Calculated properties

Task: estimate the rev-vdW-DF2 with spin-orbit coupling result for a 5-layer stack of WS2 in AbA BcB CbC BcB CaC stacking (site letters run upward through the stack, cations lowercase and anions uppercase) (remark: not checked against measurements).
Answer: mean electrostatic potential at the atomic positions in layer 2 referenced to that in layer 1 (bottom layer counted first) -51.9 mV, mean electrostatic potential at the atomic positions in layer 3 referenced to that in layer 2 (bottom layer counted first) -0.9 mV, mean electrostatic potential at the atomic positions in layer 4 referenced to that in layer 3 (bottom layer counted first) 0.1 mV and mean electrostatic potential at the atomic positions in layer 5 referenced to that in layer 4 (bottom layer counted first) -67.8 mV